DFT results

| formula | system | method | remark | indium-115 quadrupolar coupling C_Q [MHz] | quadrupolar asymmetry parameter η_Q |
|---|---|---|---|---|---|
| amorphous 10:1:1 indium-gallium-zinc oxide | In atom (bonded to 5 O at 2.10 to 2.26 Å), defect-free, quenched sample 3 | r²SCAN | such values missed their lab check, which had only other elements; a learned potential made the glass | -97 | 0.51 |